r2SCAN+rVV10 gives rhombohedral Bi2 Mg1 Te4 (space group R-3m, no. 166) a ΔH_f of -0.48 eV per atom.
DFT-r2SCAN gives trigonal Al1 Fe1 V10 (space group P-3m1, no. 164) a max. atomic moment of 1.81 Bohr magnetons, a spontaneous magnetization of 0.00 T and a magnitude of the spin polarisation P at the Fermi energy of 0.00 %.
DFT-r2SCAN predicts that hexagonal Cu3 Ga2 Ir1 O6 (space group P6_3/mcm, no. 193) has a ΔH_f of -1.21 eV per atom.
DFT-r2SCAN predicts that the (20-21) surface of Pt2CuB (space group P63/mmc) has a surface energy of 1.35 J/m².
DFT-r2SCAN predicts that RbSc22C17 (space group P-1) has a G-modulus of 58 GPa and a tensile modulus of 148 GPa.
DFT-r2SCAN gives rhombohedral Ag1 O2 Y1 (space group R-3m, no. 166) a crystal density of 5.76 g/cm³, a formation energy ΔE_cp relative to the most competing phases of -6 meV per atom and an atomization energy per atom of 5.65 eV per atom.
r2SCAN+rVV10 gives orthorhombic Ag2 Hg1 I2 S1 (space group Cmc2_1, no. 36) a net magnetic moment μ of 0.00 μ_B/atom.
DFT-r2SCAN gives orthorhombic Gd2 O6 W1 (space group P2_12_12_1, no. 19) a bulk elastic modulus of 142 GPa.
DFT-r2SCAN gives the (11-20) surface of NaSr3Be3(BO3)3F4 (space group R3m) a surface energy of 1.45 J/m².
r2SCAN+rVV10 gives orthorhombic La1 Ru2 Si1 (space group Cmcm, no. 63) a ΔH_f of -0.62 eV per atom.
DFT-r2SCAN gives cubic Cu4 Ge1 In3 Zr4 (space group P-43m, no. 215) a ΔH_f of -0.35 eV per atom.
r2SCAN+rVV10 predicts that the (100) surface of Mg2GeTe4 (space group I-4) (remark: perhaps lowered by a distortion) has a surface energy of 0.46 J/m².
the study of a defect (r2SCAN, against HSE06's band edges) gives an interstitial F atom in tetragonal scandium pyrosilicate (space group P4_32_12, no. 96) a ΔH_f of the defect at E_F = E_VBM + E_g/2 in its most favorable growth limit of 2.11 eV and an E_f(F_i) at E_F = E_VBM + E_g/2 with μ_F at its elemental value of -0.95 eV.
DFT-PBEsol gives tetragonal Al2 Ca3 Hf7 Te5 Y2 (space group I4/mmm, no. 139) a bulk elastic modulus of 69 GPa.
r2SCANh gives AlNb8B7O32 (space group I-42m) a theoretical electronic band gap E_g with SOC included of 4.04 eV, a crystal density of 5.21 g/cm³ and a formation energy ΔE_cp relative to the most competing phases of 28 meV per atom.
Experimentally, Gd2SiO5 (P21/c) has a band gap of 5.95 eV (monoclinic, single crystal). r2SCAN+rVV10 gives monoclinic gadolinium orthosilicate a theoretical E_gap of 4.82 eV.
DFT-r2SCAN predicts that Ni5N (space group Cmmm) has a crystal density of 8.47 g/cm³, a formation energy ΔE_cp relative to the most competing phases of 86 meV per atom, an atomization energy per atom of 4.59 eV per atom and a density of states at the Fermi energy of 0.82 per eV per atom.
DFT-r2SCAN predicts that tetragonal Co5 Fe1 Ga4 (space group P4/mmm, no. 123) has a max. atomic moment of 3.09 Bohr magnetons, a spontaneous magnetization of 0.51 T, a magnitude of the spin polarisation P at the Fermi energy of 5 % and an energy by which FM order is favored over the best competing order of 118 meV per magnetic atom.
DFT-r2SCAN predicts that TiGeO4 (space group Cmcm) has a net magnetic moment μ of 0.00 μ_B/atom.
DFT-r2SCAN predicts that orthorhombic ordered Mg0.5Zn0.5O (space group Pna2_1, no. 33) has a self-trapped hole (STH) level above E_v of 0.79 eV and a self-trapping energy E_ST of a hole of 0.22 eV.
DFT-r2SCAN predicts that the (311) surface of Y2CoRu (space group Fm-3m) has an E_vac − E_F of 3.10 eV.
an estimate of Ce³⁺'s light (r2SCAN+U ΔSCF and a learned potential's force constants, scaled to measurement) gives monoclinic Li4 N6 Si2 Sr3 (space group C2/m, no. 12) a predicted energy of the 5d–4f luminescence of Ce³⁺ of 2.06 eV.
r2SCAN+rVV10 gives the (010) orthorhombic Ga1 S3 Sc1 surface (space group Cmc2_1, no. 36) an E_vac − E_VBM of 6.90 eV.
DFT-r2SCAN gives the (10-10) hexagonal Ir2 Ru1 Zn9 surface (space group P6_3/mmc, no. 194) a surface energy of 1.17 J/m².